a C dangling bond (backed by three Si) with added O near the interface of SiO2 on the polar faces of 4H-SiC, 1.0 Å into the 4H-SiC from interface 2, the C face, (000-1), of 4H-SiC against SiO2 by DFT-r2SCAN (remark: one site in one model; the site was built around H, so may be tight; a lower structure may be missing; not checked against measurements) -> reaction energy of defect passivation against molecular O2, with the Fermi level half the band gap above the 4H-SiC valence band edge (positive if endothermic, negative if exothermic) -1.05 eV, passivation reaction energy (negative if exothermic) from H2O, releasing H2 (Fermi level at mid-gap of 4H-SiC) 1.44 eV